single germanium adatom on a bare NiAl(110) surface
functional: transition-state theory on rev-vdW-DF2 with r²SCAN+rVV10's prefactor
remark: the same calculation in r2SCAN+rVV10 missed its lab check on barriers
jump rate per path in the next-easiest direction after the easiest at 25 °C: 1200 s⁻¹
jump rate per path in the next-easiest direction after the easiest at 100 °C: 87000 s⁻¹
jump rate per path in the next-easiest direction after the easiest at 250 °C: 1.1e+07 s⁻¹
jump rate per path in the next-easiest direction after the easiest at 400 °C: 1.7e+08 s⁻¹